First-principles data

| Compound | Case | Theory | Remark | Result |
|---|---|---|---|---|
| gaseous CrO2(OH) | name: hydroxodioxochromium | ωB97M-V//ωB97X-D3(BJ) | not checked against measurements | vertical detachment energy of the anion 3.27 eV |
| gaseous HfCl(OEt) | name: chloro(ethoxo)hafnium | B2GP-PLYP-D3(BJ)//ωB97X-D3(BJ) | not checked against measurements | vertical detachment energy of the anion 0.83 eV |
| gaseous RhCp(CNMe) | name: (cyclopentadienyl)(methyl isocyanide)rhodium | ωB97M-V//ωB97X-D3(BJ) | not checked against measurements; spin-contaminated | vertical detachment energy of the anion 1.60 eV |
| gaseous Fe(CO)3(PH3) | name: tricarbonyl(phosphine)iron | ωB97M-V//ωB97X-D3(BJ) | not checked against measurements; the double hybrid and the other functionals disagree | vertical detachment energy of the anion 2.03 eV |
| gaseous SnMe3(OCH2CF3) | name: trimethyl(2,2,2-trifluoroethoxo)tin | r²SCAN-D4//ωB97X-D3(BJ) | not checked against measurements; the ion is at best metastable | vertical detachment energy of the anion 1.81 eV |
| gaseous 1,3-C4F6 | name: hexafluoro-1,3-butadiene | PBE0-D3(BJ)//ωB97X-D3(BJ) | not checked against measurements | vertical detachment energy of the anion 1.95 eV |
| gaseous HI | name: hydrogen iodide | CCSD(T)//ωB97X-D3(BJ) | not checked against measurements; spin-contaminated | vertical detachment energy (VDE) of the anion as a loosely bound fragment complex 1.93 eV |
| gaseous AcOEt | name: ethyl acetate | ωB97M-V//ωB97X-D3(BJ) | not checked against measurements; spin-contaminated; not a one-electron transition, so may not be a spectrum's first strong band; the ion is at best metastable | vertical detachment energy (VDE) of the anion as a loosely bound fragment complex 3.89 eV |